the decomposition of adsorbed NH$_2$ to adsorbed NH and adsorbed H on silicon-terminated tetragonal MoSi$_2$(112) with 16.9 extra silicon atoms preadsorbed per square nanometer (1.24 nm² cell) was studied in RPBE//rev-vdW-DF2 (remark: the layer has a lower arrangement that the search missed; the surface itself rearranges; the layer rearranges into a lower form than its reference), where its energy of the transition state less that on the clean surface, both relative to the gas equals -0.49 eV. The reaction O-H* + MoO2Cl2 → O-MoO2Cl* + HCl at a full inhibitor layer of CF3COOH (bound by CF3COOH + OH* → C2O2F3* + H2O; 3.6 per nm²) on OH-terminated amorphous Al$_2$O$_3$ (7.2 OH nm⁻²) (1.11 nm² cell, gas at 10 Pa) was studied in transition-state theory on r2SCAN+rVV10 (remark: not checked against measurements; an unconfirmed saddle; one patch of a glass that a learned potential made; other bonds change too; the slab has a lower form; with estimated vibrations), where its log10 of the net rate per site in s⁻¹, ignoring competing reactions (250 °C) equals -7.0, its log10 of the net rate per site in s⁻¹, ignoring competing reactions (400 °C) equals -5.6 and its log10 of the net rate per site in s⁻¹, ignoring competing reactions (550 °C) equals -4.7. A substitutional Ga impurity at the In site in hexagonal InN (neutral, 1e20 defects/cm³) was studied in PBEsol (partly with r2SCAN force constants) + T-matrix and Boltzmann transport (remark: the same calculation in r2SCAN missed its lab check; the host's gap nearly or wholly closes in this functional), where its lattice thermal conductivity at 300 K (perpendicular to c) equals 71.6 W/(m K) and its lattice thermal conductivity at 300 K (along c) equals 75.4 W/(m K). Interstitial O in beta-Ga2O3 (C2/m) (charge +1, at a 3-fold site of O, C1 symmetry) was studied in PBEsol at r2SCAN's lattice, where its bond length O-O (at the defect) equals 1.346 Å. polar orthorhombic (Pca21) Hf0.5Zr0.5O2 with N on 6.25% of the anion sites and compensating vacancies on 3.12% of the O sites (stress-free, one quasi-random Hf16Zr16O58N4 cell, single domain, axis 1 the long one and 3 along the polarization as counted from fluorite) was studied in r2SCAN+rVV10 (remark: functionals disagree widely), where its clamped-ion piezoelectric constant e33 equals 0.54 C/m² and its internal-strain part of the piezoelectric constant e33 equals -0.72 C/m². A substitutional Fe impurity at the Ti site in rutile TiO$_2$ (P4$_2$/mnm, no. 136) (charge -2, spin 2, about D2h symmetry, nucleus: O with 2 Ti at 1.86 Å and 1 Fe at 2.10 Å, 2.1 Å from the atom with the most spin, mean of 4 alike) was studied in PBEsol on HSE06 geometries, where its isotropic ¹⁷O hyperfine coupling a equals -9.01 MHz, its axial ¹⁷O hyperfine coupling b (A∥ = a + 2b) equals -1.60 MHz, its quadrupole coupling eQVzz/h of ¹⁷O equals 0.95 MHz and its net spin on the atom (in its Voronoi cell) equals 0.054 electrons. A free-standing 0.77 nm diameter [110] nanowire of TaP (I41md) (14 atoms per repeat, as Ta7P7, 300 K, current along the wire) was studied in r2SCAN (remark: not checked against measurements; partly reconstructed from the ideal cut), where its ballistic conductance (Fermi level shifted by -0.2 eV) equals 2.40 G₀, its ballistic conductance (Fermi level shifted by -0.1 eV) equals 2.95 G₀, its ballistic conductance (Fermi level shifted by +0.1 eV) equals 2.01 G₀ and its ballistic conductance (Fermi level shifted by +0.2 eV) equals 2.18 G₀. Cl-precovered Rh(111) (2.5 Cl per nm²) with adsorbed RhCl(PF3)2 (slab cell with a surface area of 1.57 nm²) was studied in rev-vdW-DF2 (remark: it may split as it lands), where its net Bader charge on the adsorbate equals -0.31 e, its work function change on adsorption equals 0.24 eV and its highest harmonic wavenumber of the adsorbate equals 846 cm-1.